compound & space group & system & method & remark & ⁶⁹Ga isotropic hyperfine coupling [MHz] & b(⁶⁹Ga) (axial hf term, A∥ = a + 2b) [MHz] \\
\hline
wurtzite gallium nitride & P6_3mc & point defect Ir(Ga), charge -1, spin 3/2, about C3v symmetry, nucleus: Ga with 4 N at 1.90 to 1.97 Å, 3.15 Å from the atom with the most spin, mean of 3 alike & DD-PBE0 on HSE06 geometries & the isotropic part lacks core polarization & 12.4 & -0.86 \\
beta-gallium(III) oxide & C2/m & Mg(Ga)-In(Ga) pair, charge +1, spin 1, on the Ga site with 6 O at a mean 2.00 Å and the Ga site with 6 O at a mean 2.00 Å, about C1 symmetry, nucleus: Ga with 4 O at 1.81 to 1.92 Å, 1.92 Å from the atom with the most spin & DD-PBE0 on HSE06 geometries & the isotropic part lacks core polarization & -38.7 & 1.06 \\